Calculated properties

* ordered Ta$_{0.75}$Nb$_{0.25}$Co$_{2}$Ga (Pm$\bar{3}$m, no. 221): BEEF-vdW (remark: doubtful: it includes the strain energy of another functional's geometry) mixing energy relative to TaCo$_{2}$Ga and NbCo$_{2}$Ga in the Fm$\bar{3}$m structure -0.397 meV atom⁻¹